At the HSE06+D3 level, BiClF8 (No. 2) shows a computed E_gap of 4.6 eV.
According to GGA-PBEsol, ordered In0.5GaAl0.5O3 (No. 15) has a K_0 of 172 GPa.
According to r2SCAN+rVV10 with the gap of HSE06, with independent particles, CdCu2GeSTe3 (No. 8) has an extinction coefficient κ of the film at a wavelength of 365 nm of 1.17 and a thin-film refractive index (n) at λ = 365 nm of 3.30.
According to r2SCAN meta-GGA, BiPt2Te3 (No. 164) has a photon-energy span of the hyperbolic band of 0.00 eV, a CIELAB chroma of 1.8, a lightness L* of 79, an a* of 1, a b* of -2 and a minimum plasma energy over polarizations of 3.70 eV.
At the the Boltzmann equation for a metal (r2SCAN, scaled by Ziman's formula, with PBEsol's spin-orbit correction) level, Au3Cd (No. 221) shows a resistivity due to phonon scattering at 77 K, calculated with Ziman's formula of 1.80 micro-ohm cm.
According to r2SCAN+DMFT at 600 K with a fixed double counting, Co2Fe8Ga (No. 12) has a daylight transmittance of a 10 nm film of the metal from dynamical mean-field theory of 20 %, a paramagnetic gap from the DMFT optics calculation of 0.0 eV, a ∫σ_DMFT(ω)dω/∫σ_band(ω)dω for ħω below 0.5 eV of 70 %, a DMFT absorption coefficient at 5000 nm of 32.2 per μm, a 5000 nm optical reflectivity within DMFT of 86 % and a solar absorptance α_s of a planar surface (DMFT) of 32.1 %.
According to r2SCAN meta-GGA, ordered Cd0.8Zn0.2O (No. 82) has a κ_L along the highest-κ direction at 300 K (r2SCAN, BTE) of 7.97 W m⁻¹ K⁻¹.
At the r2SCAN meta-GGA level, Bi3LuO6 (No. 148) (remark: with a line 93% as strong at 317 cm⁻¹) shows a Raman shift of the strongest line from 120 to 400 cm⁻¹ of 167 cm^-1.
At the HSE06 hybrid DFT level, Zn5TeSe4 (I-4m2) shows a computed E_gap of 2.1 eV.
According to r2SCAN meta-GGA, Ag3Hg2In3Te8 (No. 81) has an ε_∞ (r2SCAN) of 11.26.
At the DD-RSH-CAM with spin-orbit coupling level, BaGa2Se6Si (No. 1) shows a computed smallest vertical gap relative to the band gap E_g, both from DD-RSH-CAM of 0.22 eV.
At the r2SCAN, harmonic level, Ga2Se2Te (No. 9) shows a lowest optical phonon frequency ω_opt(Γ) in r2SCAN (< 0 if imaginary) of 52 cm^-1, a highest Γ-point phonon frequency without LO-TO splitting (r2SCAN) of 249 cm^-1, a lowest phonon frequency at cell-doubling wave vectors from r2SCAN (negative values denote imaginary modes) of 36 cm^-1, a largest imaginary phonon frequency (r2SCAN, given as negative, 0 if none) of 0 cm^-1, an upper limit of the r2SCAN phonon spectrum of 260 cm^-1 and a ⟨ω_ph⟩ (r2SCAN) of 146 cm^-1.
According to strained cells' stresses (r2SCAN+rVV10), NbSe2I2 (C2/m) has a longitudinal elastic modulus (AMSET input) of 40 GPa.
According to r2SCAN meta-GGA, the (11-2) surface plane of BiCaCl6K (No. 4) (remark: perhaps lowered by a distortion) has a specific surface energy of 0.2 J/m2.
According to GGA-PBEsol, NiSc (No. 221) has a mass density of 5.66 g cm⁻³, an energy above the lowest-energy combination of other phases of -48 meV atom⁻¹ and a density of states at the Fermi level of 0.67 per eV per atom.
At the r2SCAN+rVV10 level, the (14-50) surface plane of thallium(I) hexafluoroarsenate (No. 148) shows a specific surface energy of 0.2 J/m2.